H_i defect in amorphous Al-Sn-Zn oxide, cation ratio Al:Sn:Zn = 1:2:4, averaged over sites; HSE06 (remark: a learned potential made the glass; probably too shallow; leaves out levels buried in the valence band, so may be too shallow); filled Kohn-Sham level of H relative to the conduction band minimum (charge -1) -2.26 eV
interstitial H in amorphous In-Si oxide (In:Si = 14:1), mean over 3 sites with 1 In around the site; HSE06 (remark: a learned potential made the glass; probably too shallow; leaves out levels buried in the valence band); filled Kohn-Sham level of H relative to the conduction band minimum (charge -1) -1.46 eV